First-principles data

Σ3 (111)[1-10] symmetric tilt grain boundary of CsCl-structured NiAl with substitutional Cu on Ni sites, solute coverage of 1.76 nm⁻² | r²SCAN (remark: not checked against measurements) | segregation energy relative to the equivalent site in bulk NiAl (negative if bound), most stable site -0.21 eV